Relaxed structures from a DFT study of the reaction O-H* + TiCp(OMe)3 → O-Ti(C5H5)(OMe)2* + MeOH (first ligand exchange) on hydroxylated anatase TiO2(001), with 4.7 terminal OH per nm²

They can include metastable forms and reference structures, such as a clean host or a free molecule. Learned potentials proposed many of the starting structures, and made any amorphous part.

A slab (C7H22O80Ti37), relaxed in r2SCAN+rVV10 with the first 63 atoms held:
146
Lattice="11.3252 0 0 0 11.3252 0 0 0 30" pbc="T T F"
H 8.209 0.358 6
H 1.219 0.565 6.51
H 5.074 3.08 6.616
O 7.602 0.597 6.709
H 11.316 2.146 6.725
O 0.296 0.587 6.818
O 3.492 0.589 6.821
H 3.692 1.567 6.768
H 7.426 2.144 6.76
O 11.254 3.138 6.787
O 4.137 3.077 6.883
O 7.269 3.125 6.881
O 0.017 5.879 7.621
O 3.733 5.895 7.627
O 7.56 5.909 7.598
O 11.28 9.149 7.622
O 3.805 9.166 7.598
O 7.571 9.197 7.658
Ti 11.31 4.165 8.206
Ti 3.755 10.856 8.22
Ti 7.536 10.867 8.233
Ti 3.772 4.221 8.28
Ti 7.527 4.213 8.252
Ti 11.322 10.812 8.269
Ti -0.001 7.499 8.414
Ti 3.772 7.538 8.405
Ti 7.549 7.511 8.417
O 5.666 11.151 8.643
O 1.909 3.917 8.657
O 9.411 4.004 8.693
O 9.453 11.131 8.65
O 5.644 4.198 8.778
O 5.663 7.532 8.775
O 9.434 7.519 8.785
O 1.884 7.566 8.78
O 1.871 10.9 8.752
O 3.765 3.738 10.233
O 7.541 3.722 10.218
O 11.323 3.737 10.187
O 7.551 11.246 10.197
O 11.315 11.25 10.237
O 3.781 11.277 10.204
O 3.774 7.502 10.328
O 7.546 7.479 10.333
O 11.324 7.494 10.337
Ti 1.874 3.714 10.639
Ti 9.431 3.734 10.633
Ti 5.655 11.305 10.639
Ti 9.438 11.298 10.65
Ti 5.659 3.75 10.664
Ti 1.887 7.501 10.727
Ti 5.658 7.518 10.728
Ti 9.437 7.509 10.728
Ti 1.89 11.271 10.658
O 1.876 1.839 11.058
O 5.665 1.846 11.059
O 9.434 1.844 11.06
O 1.883 5.615 11.093
O 5.657 5.631 11.125
O 9.435 5.617 11.103
O 1.894 9.389 11.119
O 5.66 9.404 11.093
O 9.427 9.398 11.096
O 5.646 11.284 12.6
O 9.442 11.298 12.639
O 1.873 3.722 12.675
O 5.666 3.724 12.694
O 9.429 3.728 12.681
O 1.881 7.51 12.676
O 5.662 7.516 12.698
O 9.423 7.511 12.683
O 1.889 11.293 12.653
Ti 1.884 9.411 13.039
Ti 5.659 9.409 13.03
Ti 9.431 9.416 13.028
Ti 5.657 1.827 13.076
Ti 1.89 1.853 13.111
Ti 9.442 1.868 13.101
Ti 1.872 5.604 13.099
Ti 5.662 5.589 13.125
Ti 9.426 5.604 13.122
O 3.771 9.412 13.434
O 7.544 9.422 13.424
O 11.321 9.402 13.424
O 7.554 1.821 13.509
O 3.775 1.856 13.533
O 3.771 5.626 13.535
O 11.315 5.613 13.539
O 11.32 1.833 13.554
O 7.534 5.618 13.577
O 5.674 1.369 14.959
O 1.884 5.981 15.012
O 1.88 9.418 14.992
O 5.661 9.445 14.982
O 9.431 9.392 14.972
O 1.904 1.627 15.073
O 9.41 1.689 15.095
O 5.627 5.78 15.12
O 9.441 5.898 15.059
Ti 7.544 9.39 15.348
Ti 11.315 9.413 15.344
Ti 3.772 9.409 15.352
Ti 0.004 1.427 15.533
Ti 3.796 1.382 15.508
Ti 7.54 1.363 15.464
Ti 3.763 6.078 15.488
Ti 11.32 6.112 15.509
Ti 7.55 6.051 15.558
O 3.79 7.757 16.127
O 7.522 7.764 16.143
O 11.284 11.062 16.137
O 11.318 7.8 16.166
O 3.753 11.025 16.175
O 7.61 11.032 16.154
O 4.13 2.47 16.874
O 7.151 2.49 16.871
H 0.049 4.061 16.932
O 3.448 4.938 16.914
O 0.133 5.052 16.924
O 0.042 2.473 16.972
H 3.896 3.441 16.964
H 7.495 4.032 16.996
O 7.622 5.021 16.985
H 6.198 2.486 17.094
H 2.519 4.871 17.191
H 1.361 10.066 18.187
H 9.143 0.809 18.308
O 1.64 0.717 18.67
H 9.124 3.465 18.701
H 3.007 10.533 18.673
Ti 0.539 2.119 18.786
C 1.944 10.695 18.869
C 9.637 1.334 19.113
O 1.629 3.508 19.134
C 9.621 2.735 19.324
H 1.211 5.503 19.4
H 2.899 5.007 19.681
C 1.853 4.715 19.807
H 1.724 10.396 19.9
C 10.45 0.751 20.106
H 10.683 11.027 20.196
C 10.424 3.014 20.447
H 10.635 3.996 20.841
C 10.953 1.791 20.927
H 1.651 4.606 20.878
H 0.312 1.673 21.755

A slab (C7H22O80Ti37), relaxed in r2SCAN+rVV10 with the first 63 atoms held:
146
Lattice="11.3252 0 0 0 11.3252 0 0 0 30" pbc="T T F"
H 8.209 0.358 6
H 1.219 0.565 6.51
H 5.074 3.08 6.616
O 7.602 0.597 6.709
H 11.316 2.146 6.725
O 0.296 0.587 6.818
O 3.492 0.589 6.821
H 3.692 1.567 6.768
H 7.426 2.144 6.76
O 11.254 3.138 6.788
O 4.137 3.077 6.883
O 7.269 3.125 6.881
O 0.017 5.879 7.621
O 3.733 5.895 7.627
O 7.56 5.909 7.598
O 11.28 9.149 7.622
O 3.805 9.166 7.598
O 7.571 9.197 7.658
Ti 11.31 4.165 8.206
Ti 3.755 10.856 8.22
Ti 7.536 10.867 8.233
Ti 3.772 4.221 8.28
Ti 7.527 4.213 8.252
Ti 11.322 10.812 8.269
Ti -0.001 7.499 8.414
Ti 3.772 7.538 8.405
Ti 7.549 7.511 8.417
O 9.453 11.131 8.65
O 5.666 11.151 8.643
O 1.91 3.917 8.657
O 9.411 4.004 8.693
O 5.644 4.198 8.778
O 5.663 7.532 8.775
O 9.434 7.519 8.785
O 1.884 7.566 8.78
O 1.871 10.9 8.752
O 3.765 3.738 10.233
O 7.541 3.722 10.218
O 11.323 3.737 10.187
O 7.551 11.246 10.197
O 11.315 11.25 10.237
O 3.781 11.277 10.204
O 3.774 7.502 10.328
O 7.546 7.479 10.333
O 11.324 7.494 10.337
Ti 1.874 3.714 10.639
Ti 9.431 3.734 10.633
Ti 5.655 11.305 10.639
Ti 9.438 11.298 10.65
Ti 5.659 3.75 10.664
Ti 1.887 7.501 10.727
Ti 5.658 7.518 10.728
Ti 9.437 7.51 10.728
Ti 1.89 11.271 10.658
O 1.876 1.839 11.058
O 5.665 1.846 11.06
O 9.434 1.844 11.06
O 1.883 5.615 11.093
O 5.657 5.632 11.125
O 9.435 5.617 11.103
O 1.894 9.389 11.119
O 5.66 9.404 11.093
O 9.427 9.398 11.096
O 5.657 11.279 12.589
O 9.436 11.301 12.64
O 1.878 3.725 12.671
O 5.653 3.729 12.693
O 9.439 3.735 12.683
O 1.892 7.5 12.698
O 5.651 7.515 12.699
O 9.424 7.522 12.666
O 1.89 11.294 12.651
Ti 1.885 9.408 13.043
Ti 5.658 9.408 13.033
Ti 9.433 9.422 13.03
Ti 1.877 1.844 13.119
Ti 5.661 1.821 13.065
Ti 9.454 1.868 13.108
Ti 1.883 5.585 13.113
Ti 5.648 5.587 13.125
Ti 9.425 5.614 13.091
O 3.775 9.441 13.438
O 7.544 9.431 13.435
O 11.321 9.437 13.426
O 7.551 1.847 13.503
O 3.781 1.865 13.522
O 7.532 5.618 13.549
O 11.324 5.64 13.527
O 11.323 1.86 13.552
O 3.761 5.629 13.575
O 5.679 1.267 14.918
O 9.439 6.035 14.984
O 9.436 9.348 14.979
O 1.884 9.399 14.987
O 5.659 9.393 14.99
O 1.917 1.591 15.069
O 9.4 1.647 15.083
O 1.848 5.76 15.123
O 5.658 5.764 15.127
Ti 7.533 1.337 15.441
Ti 3.772 9.395 15.359
Ti 7.548 9.372 15.359
Ti 11.32 9.419 15.35
Ti 3.807 1.361 15.468
Ti 7.556 6.057 15.514
Ti 11.309 6.085 15.482
Ti 0.002 1.434 15.569
Ti 3.775 6.027 15.553
O 3.742 7.722 16.124
O 0.043 7.751 16.123
O 7.517 7.738 16.164
O 3.749 11.006 16.179
O 7.606 11.005 16.155
O 11.303 11.025 16.168
O 4.226 2.505 16.762
O 7.09 2.514 16.788
O 0.029 2.474 16.933
H 3.974 3.47 16.927
H 7.576 3.993 16.897
H 9.867 4.827 16.92
O 7.895 4.943 16.879
O 10.834 4.99 16.927
H 6.119 2.542 16.951
O 3.692 4.968 17.018
H 2.9 5.039 17.655
H 1.764 0.668 18.061
H 2.037 7.192 18.158
Ti 0.503 3.671 18.41
H 8.859 2.854 18.455
O 1.611 5.208 18.478
O 1.958 2.63 18.657
H 0.381 6.866 18.688
H 3.316 1.118 18.805
C 2.236 1.275 18.845
C 1.424 6.565 18.813
C 9.605 3.159 19.173
H 9.355 5.363 19.243
C 9.868 4.48 19.593
H 10.602 1.235 19.671
H 1.861 0.934 19.819
C 10.519 2.301 19.825
H 1.733 6.741 19.849
C 10.956 4.443 20.491
C 0.029 3.093 20.642
H 0.098 5.294 20.962
H 0.863 2.743 21.23

A slab (C7H22O80Ti37), relaxed in r2SCAN+rVV10 with the first 63 atoms held:
146
Lattice="11.3252 0 0 0 11.3252 0 0 0 30" pbc="T T F"
H 8.209 0.358 6
H 1.219 0.565 6.51
H 5.074 3.08 6.616
O 7.602 0.597 6.709
H 11.316 2.146 6.725
O 0.296 0.587 6.818
O 3.492 0.589 6.821
H 3.692 1.567 6.768
H 7.426 2.144 6.76
O 11.254 3.138 6.787
O 4.137 3.077 6.883
O 7.269 3.125 6.881
O 0.017 5.879 7.621
O 3.733 5.895 7.627
O 7.56 5.909 7.598
O 11.28 9.149 7.622
O 3.805 9.166 7.598
O 7.571 9.197 7.658
Ti 11.31 4.165 8.206
Ti 3.755 10.856 8.22
Ti 7.536 10.867 8.233
Ti 3.772 4.221 8.28
Ti 7.527 4.213 8.252
Ti 11.322 10.812 8.269
Ti -0.001 7.499 8.414
Ti 3.772 7.538 8.405
Ti 7.549 7.511 8.417
O 5.666 11.151 8.643
O 1.909 3.917 8.657
O 9.411 4.004 8.693
O 9.453 11.131 8.65
O 5.644 4.198 8.778
O 5.663 7.532 8.775
O 9.434 7.519 8.785
O 1.884 7.566 8.78
O 1.871 10.9 8.752
O 3.765 3.738 10.233
O 7.541 3.722 10.218
O 11.323 3.737 10.187
O 7.551 11.246 10.197
O 11.315 11.25 10.237
O 3.781 11.277 10.204
O 3.774 7.502 10.328
O 7.546 7.479 10.333
O 11.324 7.494 10.337
Ti 1.874 3.714 10.639
Ti 9.431 3.734 10.633
Ti 5.655 11.305 10.639
Ti 9.438 11.298 10.65
Ti 5.659 3.75 10.664
Ti 1.887 7.501 10.727
Ti 5.658 7.518 10.728
Ti 9.437 7.509 10.728
Ti 1.89 11.271 10.658
O 1.876 1.839 11.058
O 5.665 1.846 11.059
O 9.434 1.844 11.06
O 1.883 5.615 11.093
O 5.657 5.631 11.125
O 9.435 5.617 11.103
O 1.894 9.389 11.119
O 5.66 9.404 11.093
O 9.427 9.398 11.096
O 5.664 11.298 12.632
O 9.421 11.28 12.604
O 1.892 3.727 12.671
O 5.635 3.729 12.692
O 9.436 3.721 12.684
O 1.854 7.515 12.659
O 5.683 7.517 12.696
O 9.428 7.504 12.695
O 1.885 11.293 12.663
Ti 1.872 9.418 13.039
Ti 5.679 9.418 13.035
Ti 9.421 9.401 13.037
Ti 5.693 1.848 13.112
Ti 9.408 1.827 13.082
Ti 1.873 1.871 13.096
Ti 1.862 5.624 13.081
Ti 5.676 5.597 13.119
Ti 9.425 5.577 13.127
O 3.771 9.384 13.424
O 7.549 9.428 13.442
O 11.316 9.415 13.44
O 0.007 1.825 13.517
O 3.756 1.795 13.543
O 7.545 1.88 13.513
O 3.769 5.646 13.509
O 11.315 5.592 13.539
O 7.541 5.613 13.585
O 9.451 1.353 14.953
O 1.883 6.101 14.959
O 1.886 9.363 14.99
O 5.652 9.432 14.98
O 9.436 9.421 14.992
O 5.651 1.615 15.06
O 1.867 1.777 15.121
O 5.616 5.778 15.109
O 9.457 5.8 15.101
Ti 3.774 9.391 15.325
Ti 3.759 6.091 15.431
Ti 7.547 9.392 15.391
Ti 11.316 9.395 15.361
Ti 3.777 1.423 15.468
Ti 11.302 1.39 15.467
Ti 0.009 6.078 15.506
Ti 7.573 1.372 15.561
Ti 7.548 6.019 15.58
O 3.818 7.754 16.12
O 0.072 11.051 16.143
O 3.721 11.091 16.06
O 7.526 7.732 16.16
O 11.287 7.765 16.162
O 7.524 10.967 16.24
O 7.836 2.45 16.832
O 10.848 2.539 16.845
O 3.31 4.854 16.762
H 0.05 4.019 16.923
H 2.335 4.85 16.896
O 0.393 4.959 16.86
H 9.88 2.578 17.001
H 3.719 3.475 16.95
H 7.64 3.943 16.97
O 7.529 4.957 16.978
O 3.908 2.464 17.058
H 5.4 4.568 18.42
H 7.448 0.549 18.69
H 0.67 0.521 18.797
O 5.395 0.473 18.782
Ti 4.193 1.783 18.896
H 6.733 10.262 18.899
O 2.633 0.947 19.147
C 6.65 11.314 19.182
C 5.064 3.978 19.26
H 2.9 4.495 19.421
C 1.289 1.038 19.535
H 0.958 2.079 19.592
H 6.895 2.848 19.782
C 3.747 3.933 19.788
C 5.86 3.076 19.989
H 6.756 0.071 20.269
H 1.15 0.559 20.509
C 3.736 3.004 20.849
C 5.038 2.459 20.965
H 2.877 2.719 21.436
H 5.341 1.685 21.655
